DFT results

When a neutral Al vacancy (site 1 of 2) in Al2TaNbO8 (C2) (24-atom cell) is calculated with r2SCAN, the mean outward shift of the defect site's first shell of neighbours is 0.081 Å and the largest shift of a host atom is 0.149 Å.
We ran GAM on Sc substituting for Mo in Ba2MoCrO6 (Fm-3m) (1 in 4) and found that its density of states within about 0.4 eV of the Fermi level is 0.207 states/eV per atom, its spin polarisation near the Fermi level is 11.94 %, its net spin moment of the cell is 11.38 μB and its largest spin moment on one atom is 2.858 μB.
When tetragonal Al4AgNi3 (P4/mmm) is calculated with LDA, the density of states within about 0.4 eV of the Fermi level is 0.348 states/eV per atom.
We ran r2SCAN on trigonal Co5RhRu2 (P3m1) (remark: doubtful: it includes the strain energy of another functional's geometry) and found that its formation energy is 0.14 eV/atom.
When Cr incorporated on the Bi sublattice (Cr_Bi) in rhombohedral TaBiBa2O6 (R-3) (1 out of 4) is calculated with PBEsol, the net spin moment of the cell is 3 μB and the largest spin moment on one atom is 2.574 μB.
We ran PBEsol on a neutral La-on-Al antisite (site 1 of 3) in La2Ag3CuAl4 (P-4m2) (40-atom cell) and found that its density of states within about 0.4 eV of the Fermi level is 0.626 states/eV per atom.
We ran r2SCAN on BaScCuTe3 (P21/m) and found that its lattice constant a is 9.142 Å, its lattice constant b is 4.325 Å and its lattice constant c is 9.762 Å.
When Cd incorporated on the Li sublattice (Cd_Li) (site 1 of 2) in monoclinic ZnLi2GeSe4 (Pc) (1 out of 8) is calculated with HSE06, the computed widest gap near the Fermi level is 2.449 eV and the computed gap between filled and empty levels is 0.000 eV. In experiments on undoped ZnLi2GeSe4 (monoclinic, Pc), the band gap is 2.5 eV (approximate value).